Simulation summary

Al3CuFe2 (P4/mmm, no. 123); r²SCAN; net magnetic moment μ 0.62 μ_B/atom